Bi4SrBa2Li4 [No. 71]
functional: r2SCAN+rVV10
modulus of rigidity (G): 26 GPa
Young's modulus E: 62 GPa